Calculated properties

Crystal & Space group & Case & Method & Remark & Substitution energy E_sub [eV] \\
\hline
TlInBr₃ & No. 146 & Al substituting for Tl (Al_Tl) (site 1 of 2), 1 in 6 & LAK & doubtful: it includes the strain energy of another functional's geometry & 2.33 \\
LiLuPdGe & No. 216 & Zr substituting for Lu (Zr_Lu), 1 in 8 & PET-OMAD-S (machine-learned potential) & - & 0.47 \\
orthorhombic Ba₂SiO₄ & - & Ca substituting for Ba (Ca_Ba) (7-fold site), 1 in 8 & r²SCAN & - & 0.06 \\
AsP₃ & - & Se substituting for As (Se_As) in a sheet, 1 in 12 & MACE-MPA-0 (machine-learned potential) & - & 0.19 \\
Nb₂GaC MAX phase & - & Au substituting for Nb (Au_Nb), 1 in 16 & optB88-vdW & doubtful: it includes the strain energy of another functional's geometry & 3.17 \\
Ti2Ni9Sb & P4/mmm & Pb substituting for Sb, 1 in 4 & r²SCAN & - & 1.03 \\
MgBiO₃ & No. 146 & Sc substituting for Mg (Sc_Mg) (site 2 of 2), 1 in 8 & SCAN & doubtful: it includes the strain energy of another functional's geometry & -2.68 \\
Pd₃AuTe₈ & No. 12 & As substituting for Au (As_Au), 1 in 4 & r²SCAN & doubtful & 0.40 \\
Pd₆Sn₂Te & No. 189 & Ag substituting for Pd (Ag_Pd) (13-fold site), 1 in 18 & r2SCAN+rVV10 & doubtful: it includes the strain energy of another functional's geometry & 0.88 \\
K₄MgCdSn₂ & No. 187 & Sr substituting for K (Sr_K) (next to 4 K, 3 Mg and 4 Sn), 1 in 16 & AM05 & doubtful: it includes the strain energy of another functional's geometry & -0.55 \\
L12 FePd₃ & - & Pt substituting for Fe (Pt_Fe), 1 in 8 & r²SCAN & doubtful & 0.32 \\
La₃Al₂ & No. 127 & Zr substituting for La (Zr_La) (6-fold site), 1 in 18 & HSE & doubtful: it includes the strain energy of another functional's geometry & 0.85 \\